Computed values

[rev-vdW-DF2//r²SCAN+rVV10] Ti(NMe2)4 adsorbed on a free monolayer of MoS2, with one top S in 16 missing, coverage 0.72 per nm², intact (remark: not checked against measurements; the gap nearly closes, so it's sensitive to the cell and method): Ead (negative values indicate attraction to the surface) = -0.73 eV
[HSE06-D3//r²SCAN+rVV10] tricarbonyl(1,3-cyclohexadiene)ruthenium adsorbed on diamond(100)-(2×1), with one H on each dimer atom, intact molecule, surface coverage 0.99 nm^-2 (remark: not checked against measurements): Ead (negative values indicate attraction to the surface) = -0.56 eV